Compound & Symmetry & System & Theory & Result \\
\hline
trigonal BP2Sc & P-3m1 & -1.5% strain applied along the [0001] axis & PBE+D3(BJ) & ⟨ε⊥⟩ 0.312 % \\
rhombohedral Al4As3P & R3m & - & GW (G₀W₀@PBE) & computed band-gap energy 2.10 eV \\
monoclinic CrInO8V2 & C2/m & - & PET-OMat-S (machine-learned potential) & average volume per atom 13.3 Å^3/atom \\
HfPbSi2N4O2 & P1 & - & SevenNet-l3i5+D3(BJ) (machine-learned potential) & compression modulus 92 GPa \\
hexagonal C2SiTa & P6_3mc & - & PBEsol & formation energy per atom 0.10 eV atom⁻¹ \\
tetragonal GeO4Sn & P-4m2 & at the lattice parameters of HfSnO4 & GW (G₀W₀@PBE) & computed band-gap energy 0.49 eV \\
Au2S4SiZn & - & two-dimensional (2D) nanosheet & r2SCAN & EA 3.43 eV \\
CrGeTe3 & - & two-dimensional (2D) nanosheet, under an in-plane biaxial strain of +4% & r2SCAN & computed band-gap energy 0.96 eV \\
CdZn3S3Se & P3m1 & +1.5% biaxial strain in the (0001) plane & Stillinger-Weber (force field) & average volume per atom 22.2 Å^3/atom \\
Hf2ZrTiO8 & Pmm2 & - & PBEsol & average volume per atom 10.6 Å^3/atom \\
hexagonal Ir3LaSi2 & P6/mmm & at 2.5 GPa & LDA & computed band-gap energy 0.00 eV \\
zinc blende CdS & F-43m & -1% strain applied along the [111] axis & PBE & ΔE vs. the undeformed cell 0.603 meV/atom; uniaxial tensile stress (negative in compression) -0.669 GPa \\